Simulation summary

monoclinic hafnium dioxide, lanthanum at the hafnium position next to the lithium interstitial, charge +1, spin 1/2, about C1 symmetry, nucleus: Hf with 7 O at 2.03 to 2.73 Å and 1 Li at 2.58 Å, 2.73 Å from the atom with the most spin
functional: DD-PBE0 on HSE06 geometries
remark: the isotropic part lacks core polarization
isotropic component of the ¹⁷⁷Hf hyperfine tensor: -13.1 MHz
axial part (A∥ − A_iso)/2 of the ¹⁷⁷Hf hyperfine tensor: -0.41 MHz